compound & system & theory & remark & shift of the onset of the O K-edge absorption (relative to the same atom without the defect) [eV] & shift of the centroid of the O K-edge absorption (relative to the same atom without the defect) [eV] \\
\hline
a-InGaZnO4 (low density, 5.24 g/cc) & O atom (neighbours Ga at 1.84 Å (which has 4 O), Ga at 1.96 Å (5 O), In at 2.11 Å (5 O); 2.43 Å from the defect) at an O vacancy (charge +2; the missing O was bonded to 1 In, 1 Ga and 1 Zn; nearest metals In at 2.5 Å, Zn at 2.7 Å, Ga at 2.8 Å, Zn at 3.0 Å and In at 3.1 Å) & LAK with a full core hole on r2SCAN geometries & such values missed their lab check; a learned potential made the glass & -0.29 & -0.09 \\